Simulation summary

Within r2SCAN meta-GGA, Sr2OsH6 (Fm-3m) is found to have an energy above hull of 0.0 meV/atom, a cohesive energy of 3.55 eV/atom, a density of 5.58 g/cm³ and a formation energy with spin-orbit coupling of -0.684 eV/atom.